Simulation summary

* bare monoclinic HfO2(-111), reaction MeOH → OMe* + H* (dissociative adsorption), 1.31 nm² cell: RPBE//r²SCAN+rVV10 (remark: not checked against measurements) ΔE$_{ads}$ of the pre-reaction complex (negative when bound) -0.58 eV, reaction energy ΔE$_r$ with respect to the isolated reactants -0.63 eV
* bare Cu(110), reaction SiH4 → SiH3* + H* (dissociative adsorption), 1.08 nm² cell: rev-vdW-DF2//r²SCAN+rVV10 (remark: not checked against measurements) adsorption energy of the reactant before it reacts (negative values mean binding) -0.59 eV, energy of reaction, from isolated reactants to product -0.76 eV, E(product, best site found) − E(separated reactants) -1.10 eV
* 4H-SiC(000-1) with a monolayer of H (one on each outermost C atom), etch step (*Si)3CH + CH3(g) → (*Si)3C• + CH4(g) (CH3• taking H), periodic slab with a lateral area of 0.98 nm²: HSE06-D3(BJ)//r²SCAN+rVV10 (remark: not checked against measurements; on the hexagonally stacked one of this polytype's two terraces) ΔE$_{ads}$ prior to reaction (< 0 when bound) -0.15 eV, overall reaction energy (isolated reactants to isolated products) -0.30 eV, ΔE (separated reactants → adsorbed products) -0.46 eV, E$_{des}$ of the gaseous product 0.17 eV
* OH/NH-terminated β-Si$_3$N$_4$(0001) (6.0 OH/nm², 6.0 NH/nm²), etch step (*N)2(*NH)SiF + HF(g) → (*N)(*NH)SiF2 + *NH (HF breaking the Si-N back bond (to *N), with a neighbouring group of the surface as the proton's relay), periodic slab with a lateral area of 1.50 nm²: RPBE//r²SCAN+rVV10 (remark: not checked against measurements; the surface is metastable, as it has a lower form) ΔE$_{ads}$ prior to reaction (< 0 when bound) -0.30 eV, ΔE$_{rxn}$ from isolated reactants to product 0.90 eV, E(product) − E(separated reactants) at the best site found 0.12 eV
* Si$_{0.5}$Ge$_{0.5}$(100)-(2×1) with its dimer atoms each bearing one H, etch step (*Si)2(*SiH)GeF + HF(g) → (*Si)2GeF2 + *SiH2 (HF breaking the Ge-Si dimer bond), Ge site, starting bonds (Å): F 1.76, Si 2.40, Si 2.41, Si 2.45, cell 1.22 nm²: RPBE//r²SCAN+rVV10 (remark: not checked against measurements; one random arrangement of the alloy) ΔE$_{ads}$ before reaction (negative if bound) -0.20 eV
* fluorinated (0001)-oriented alpha-phase Al$_2$O$_3$, fluorine areal density 10.2×10¹⁴ cm⁻², ligand transfer F* + Ga(CH3)3 → CH3* + GaF(CH3)2, which hands CH3 to a top Al atom (originally bonded to 2 O and 2 F), lateral cell area of 1.37 nm²: HSE06-D3(BJ)//r²SCAN+rVV10 (remark: not checked against measurements; a ligand has nearly transferred in the adsorbed state; the starting site has a lower form) ΔE$_{ads}$ before reaction (negative if bound) -1.02 eV
* OH-terminated anatase TiO$_2$(001) with 4.7 terminal OH groups per nm², reaction OH* + HCOOH → O2CH* + H2O (surface group's replacement), 1.28 nm² slab cell: RPBE//r²SCAN+rVV10 (remark: not checked against measurements) adsorption energy of the reactant before it reacts (negative values mean binding) -0.33 eV, reaction energy ΔE, separated reactants → separated products 0.53 eV, ΔE$_{rxn}$ from the separated reactants to the adsorbed products, prior to desorption 0.50 eV, energy required to desorb the gaseous product 0.04 eV
* bare Si(111), with adatoms and rest atoms (2×2), etch step CF4(g) → CF3 (on 1 Si) + F (on 1 Si), with the surface's Si-Si parted (CF4 breaking its C-F bond), 1.54 nm² cell: r²SCAN+rVV10 (remark: not checked against measurements) ΔE$_{ads}$ before reaction (negative if bound) -0.22 eV, reaction energy referenced to the separated reactants -2.15 eV, energy change for the same dissociation on going from isolated reactants to the most stable product identified (whose bonding need not match the equation) -3.06 eV